DFT results

PET-MAD-S 1.6 (machine-learned potential) predicts that Ta5C6 (Cmmm) has a ΔE_f of -0.23 eV per atom.
vdW-DF2 gives La3Cu2Ge4 (C2/m) (remark: doubtful: it includes the strain energy of another functional's geometry) a ΔE_f of -0.60 eV per atom.
GGA-PBEsol predicts that Ag2MgZrSeS3 (Pm) has a ΔE_f of -0.90 eV per atom.
GGA-PBEsol predicts that Zn4O3Se (I-42m) has a ΔE_f of -1.18 eV per atom.
MACE-MPA-0 (machine-learned potential) predicts that GeTa4C4Sn (I-4) (remark: doubtful: it relaxed to a cell whose proportions differ from the given one's by over 8%) has a ΔE_f of 0.36 eV per atom.
GGA-PBEsol predicts that Sb2CrO2S3 (I4/mmm) (ferromagnetically ordered) has a ΔE_f of -0.70 eV per atom.
TM gives C12H16NiO2Se8 (P-1) (remark: doubtful: it includes the strain energy of another functional's geometry) a ΔE_f of -0.03 eV per atom.
PET-MAD-S 1.6 (machine-learned potential) gives Ga5AlN3As3 (P3m1) a ΔE_f of -0.26 eV per atom.
rSCAN gives Ba2PBr (R-3m) a ΔE_f of -1.87 eV per atom.
When AgGaS2 (I-42d) is measured, the formation enthalpy is -302.8 kJ/mol (298 K, EMF). GGA-PBEsol gives AgGaS2 (P3m1) a ΔE_f of -0.42 eV per atom.
optB86b-vdW predicts that Ni12MgSi3 (P4/mmm) (remark: doubtful: it includes the strain energy of another functional's geometry) has a ΔE_f of -0.36 eV per atom.
r²SCAN predicts that YIrGe2 (Cmcm) has a ΔE_f of -0.81 eV per atom.
rev-vdW-DF2 gives PbWS2Se2 (P-3m1) a ΔE_f of -0.12 eV per atom.
GGA-PBEsol predicts that LaHg2Al (Fm-3m) has a ΔE_f of -0.44 eV per atom.
PET-OMAD-S+D3(BJ) (machine-learned potential) predicts that Mg2Cd3SeSTe3 (C222_1) has a ΔE_f of -0.57 eV per atom.
rMS-RPBEl predicts that GaIn4AsSb4 (R3m) (remark: doubtful: it includes the strain energy of another functional's geometry) has a ΔE_f of -0.09 eV per atom.
HSE predicts that SrTa2P2O11 (Cm) has a ΔE_f of -2.87 eV per atom.
SCAN gives InCdGaF6 (P312) (remark: doubtful: it includes the strain energy of another functional's geometry) a ΔE_f of -2.45 eV per atom.
MS0 predicts that BaHgAsF (P4/nmm) has a ΔE_f of -1.84 eV per atom.
r2SCAN+rVV10 gives LaNiAl (C2/m) a ΔE_f of -0.52 eV per atom.
LDA gives Y4Zn3Ga (R-3m) (remark: doubtful: it includes the strain energy of another functional's geometry) a ΔE_f of -0.39 eV per atom.
MACE-MPA-0 (machine-learned potential) gives FeCoSi (P63/mmc) a ΔE_f of -0.37 eV per atom.
GGA-PBEsol predicts that IrPt5Cu4 (P4/mmm) has a ΔE_f of -0.07 eV per atom.
GGA-PBEsol gives Na2BaSiSe4 (I-42m) a ΔE_f of -1.16 eV per atom.